Computed values

Within r2SCAN+D3(BJ), a neutral In vacancy (site 1 of 4) in In4Al3P4As3 (P1) (28-atom cell, from the pure elements) (remark: doubtful: it includes the strain energy of another functional's geometry) is found to have a formation energy of 4.49 eV. Within r2SCAN, V_In^× in Au3Ag2In (P-6m2) (24-atom cell, from the pure elements) (remark: doubtful) is found to have a formation energy of -0.16 eV. V_Zn^× in Mg4Zn3 (R-3) (28-atom cell, Zn-rich) was studied in r2SCAN, where its formation energy equals 0.41 eV. H_i^× in Sc6PtCu5 (Cmmm) (36-atom cell, from the pure elements) was studied in HSE06 (remark: doubtful: it includes the strain energy of another functional's geometry), where its formation energy equals -0.43 eV. A neutral V vacancy in Ta5VCN5 (P3m1) (48-atom cell, from the pure elements) was studied in HSE06 (remark: doubtful: it includes the strain energy of another functional's geometry), where its formation energy equals 3.74 eV. V_Te^× (site 6 of 6) in Mg2Zn5STe6 (R3m) (42-atom cell, from the pure elements) was studied in r2SCAN+rVV10 (remark: doubtful: it includes the strain energy of another functional's geometry), where its formation energy equals 3.48 eV. V_Ti^× in calcium titanium trioxide (Imma) (40-atom cell, from the pure elements) was studied in r2SCAN, where its formation energy equals 16.48 eV. A neutral Ti vacancy in TiMn4Sn (F-43m) (24-atom cell, from the pure elements) was studied in SevenNet-l3i5 (machine-learned potential), where its formation energy equals 2.60 eV.